First-principles data

reaction Ru(acac)2(CO)2* → Ru(acac)(CO)2* + acac* on Ru(0001) precovered with 1.3 acac per nm², 1.59 nm² cell, acac: acetylacetonate / RPBE//rev-vdW-DF2 (remark: the barrier may be too high, as the path starts above the reactants' lowest state; the saddle is mainly another motion than the bond's breaking; the clean surface's value is doubtful) / energy of the transition state less that on the clean surface, both relative to the gas 0.33 eV
reaction MoCp(CO)2(NO)* → Mo(CO)2(NO)* + (Cp)* on Mo(110) precovered with 1.7 (Cp) per nm², slab area 1.75 × 10⁻¹⁴ cm² per cell / rev-vdW-DF2 (remark: this method missed its lab check on clean surfaces' barriers; the barrier may be too high, as the path starts above the reactants' lowest state; the clean surface's value is doubtful) / energy of the transition state less that on the clean surface, both relative to the gas 0.02 eV